First-principles data

low-density amorphous InGaZnO$_{4}$ (5.53 g/cm³), O atom (bonded to 1 In, 1 Ga and 1 Zn at 1.84 to 2.07 Å), defect-free, quenched sample 2 by LAK on r2SCAN geometries (remark: such values missed their lab check; a learned potential made the glass) -> electric quadrupole coupling constant C_Q of the O-17 nucleus 3.86 MHz